Simulation summary

Calculations on Ti at the Mn position in Mn2Pt9Sn (space group P4/mmm, tetragonal) (substituted fraction x = 1/4) with r2SCAN+rVV10 yield a D(E) averaged from about 0.4 eV below to about 0.4 eV above E_F of 0.605 states/eV per atom, a spin polarization ratio near the Fermi energy of 15.83 %, a net spin magnetization integrated over the cell of 14.74 Bohr magnetons and a maximum spin magnetic moment on a single atom of 4.212 Bohr magnetons.

Calculations on the (001) surface of CsHg2GaTe4 (space group I222, orthorhombic) (14.1 Å slab) with hybrid DFT (HSE06) yield a theoretical minimum direct energy gap of 2.249 eV.